crystal	system	theory	remark	log base 10 of the per-second reaction rate constant of the adsorbed species at 25 °C	log base 10 of the per-second reaction rate constant of the adsorbed species at 250 °C	log base 10 of the per-second reaction rate constant of the adsorbed species at 600 °C
α-quartz SiO2(10-10) with 7.6 vicinal silanols per nm²	etch step (*O)3Si(OH) + HF(g) + H2O(g) → (*O)3SiF + H2O(g) + H2O(g) (HF replacing OH, with H2O as the proton's relay), 1.31 nm² cell	transition-state theory on HSE06-D3(BJ)//r2SCAN+rVV10 with a CCSD(T) cluster correction	r2SCAN+rVV10 missed its lab check on barriers; the saddle may be that of another motion; this method's largest rise lies between other states	-7.6	1.4	6.2